Calculated properties

When the (10-10) surface of Sc3Pt2 (P-3m1) (15.7 Å film) is calculated with SCAN+rVV10, the density of states within about 0.2 eV of the Fermi energy is 0.735 states/eV per atom.
When the (1 1 0) face of Sc5Ru4Au (P4/mmm, tetragonal) (4.5 Å film) is calculated with r2SCAN-L (remark: doubtful), the density of states within about 0.2 eV of the Fermi energy is 0.691 states/eV per atom.
We ran r2SCAN+rVV10 on IrNiSi (F-43m, cubic) and found that its density of states within about 0.2 eV of the Fermi energy is 0.389 states/eV per atom and its average band velocity magnitude at EF is 7.487 10⁵ m/s.
When the (1 0 0) face of Rh3BSn (I4/mcm, tetragonal) (5.7 Å film) is calculated with GGA-PBEsol (remark: doubtful), the density of states within about 0.2 eV of the Fermi energy is 0.398 states/eV per atom.
When the (0001) face of CoPt2Al4 (R-3m, rhombohedral) (20.3 Å film) is calculated with LDA (remark: doubtful: the average over energy may be far from the value at the Fermi level itself, and can even change the other way), the density of states within about 0.2 eV of the Fermi energy is 0.168 states/eV per atom.
When a (311)-oriented slab of IrSn2 (about 8 Å thick, with Ge for the outermost Sn) is calculated with BEEF-vdW, the density of states within about 0.2 eV of the Fermi energy is 0.615 states/eV per atom.
We ran HSE06 on the (1 1 0) face of Ti3Nb2Ru5 (P2/m, monoclinic) (8.4 Å film) and found that its density of states within about 0.2 eV of the Fermi energy is 0.405 states/eV per atom.
We ran vdW-DF3-opt1 on the (10-10) face of Sc3CoAl3Sn2 (P-62m, hexagonal) (6.0 Å film) and found that its density of states within about 0.2 eV of the Fermi energy is 0.717 states/eV per atom.